orthorhombic Hf0.5Zr0.5O2 between TiN(111) electrodes with 5.6 more O per nm², Ti atom (bonded to 2 N at 2.11 Å, 3 O at 2.15 to 2.25 Å and 1 Ti at 2.89 Å; 2.0 Å from the defect's centre; in the electrode's outer plane that the polarization points towards) at an N vacancy (1.1 Å into the electrode from the electrode's outer plane that the polarization points towards) in a stack by PBEsol ΔSCF on r2SCAN geometries (remark: atoms' shifts narrowly missed their lab check; one small model of the interface; the oxide has a head-to-head domain wall) => core-level Ti 2p binding-energy shift (relative to the same atom without the defect) -0.32 eV, initial-state part of the Ti 2p shift (relative to the same atom without the defect) -0.34 eV, final-state (screening) part of the Ti 2p shift (relative to the same atom without the defect) 0.02 eV